Calculated properties

Formula; Case; Method; Remark; Result
fluorinated α-Al2O3(0001) with 15.3×10¹⁴ F/cm²; reaction Al* + F* + SiI4(g) → AlI* + SiFI3(g) at a top Al atom (originally bonded to 3 O and 3 F), 1.37 nm² surface cell; r2SCAN+rVV10; not checked against measurements; ΔE_uptake of the ligand 1.35 eV
Al(C2H5)3 on the Al/Ni-terminated (110) surface of NiAl at an initial C2H5 coverage of 5.3 nm⁻²; surface cell area 0.94 nm²; rev-vdW-DF2; "this method missed its lab check on clean surfaces; the layer rearranges into a lower form than its reference; an adsorbed state may be short-lived; it binds differently on the clean surface"; ΔE_ads relative to the clean surface (positive = weaker adsorption) 0.55 eV